DFT results

Formula & Space group & Method & Remark & Hole eff. mass (directional harmonic avg.) [m₀] \\
\hline
BiCa$_{2}$Rb$_{2}$Sb & P4mm & GGA-PBEsol & doubtful & 2.741 \\